With r²SCAN+rVV10 on rescaled rev-vdW-DF2 geometries, we obtain for the Ag_Rh defect 4.3 Å below the Rh(111) surface (remark: the same calculation in rev-vdW-DF2 missed its lab check on pure metals; the slab may have a lower magnetic state) a substitution energy (Ag taken from solid Ag, Rh returned to solid Rh) of 1.24 eV.
With r²SCAN+rVV10 on rescaled rev-vdW-DF2 geometries, we obtain for molybdenum replacing one host atom in the outermost plane of the iridium (111) surface (remark: the same calculation in rev-vdW-DF2 missed its lab check on pure metals) a substitution energy (Mo taken from solid Mo, Ir returned to solid Ir) of -0.89 eV and a segregation energy (from the like site 4.4 Å deep, negative if this site is favored) of 0.43 eV.
With RPBE on rescaled rev-vdW-DF2 geometries, we obtain for one Ru atom filling a single Si vacancy 2.5 Å beneath the Ni/Si-terminated (111) facet of NiSi (axis convention b < a < c, Ru relaxes away from the substitutional site) (remark: the same calculation in rev-vdW-DF2 missed its lab check on pure metals; a whole plane shifted sideways, so it may depend on the slab's size) a substitution energy (Ru taken from solid Ru, Si returned to solid Si) of 1.45 eV and a segregation energy (from the like site 4.9 Å deep, negative if this site is favored) of -0.81 eV.
With r²SCAN+rVV10 on rescaled rev-vdW-DF2 geometries, we obtain for I in place of one Ti atom in the top plane of the Si/Ti-terminated C54-TiSi2(131) surface (axes a < b < c, I relaxes off the site) (remark: the same calculation in rev-vdW-DF2 missed its lab check on pure metals; metastable, as the impurity lies lower away from the site) a substitution energy (I taken from gaseous HI minus ½ H2, Ti returned to solid Ti) of 0.30 eV.
Calculations on a single B-for-Mo substitution 1.2 Å deep in the Si-terminated (10-11) slab of hexagonal MoSi2 (off-site relaxation of B) with rev-vdW-DF2 (remark: this method missed its lab check on pure metals; a host atom moved far off its site; metastable, as the impurity lies lower away from the site) yield a substitution energy (B taken from gaseous BH3 minus 3/2 H2, Mo returned to solid Mo) of 1.73 eV.
With RPBE on rescaled rev-vdW-DF2 geometries, we obtain for Ge in place of one Mo atom 4.0 Å below the stepped Mo(321) surface (remark: the same calculation in rev-vdW-DF2 missed its lab check on pure metals) a substitution energy (Ge taken from solid Ge, Mo returned to solid Mo) of 0.18 eV.
Calculations on the Zn_Cu defect 2.1 Å below the Cu(111) surface with r²SCAN+rVV10 on rescaled rev-vdW-DF2 geometries (remark: the same calculation in rev-vdW-DF2 missed its lab check on pure metals) yield a substitution energy (Zn taken from solid Zn, Cu returned to solid Cu) of -0.22 eV and a segregation energy (from the like site 4.1 Å deep, negative if this site is favored) of 0.02 eV.
Calculations on the Si-terminated (112) slab of tetragonal WSi2 with Ta substituted at one Si site 2.5 Å below the surface with RPBE on rescaled rev-vdW-DF2 geometries (remark: the same calculation in rev-vdW-DF2 missed its lab check on pure metals) yield a substitution energy (Ta taken from solid Ta, Si returned to solid Si) of 1.24 eV and a segregation energy (from the like site 4.4 Å deep, negative if this site is favored) of -0.28 eV.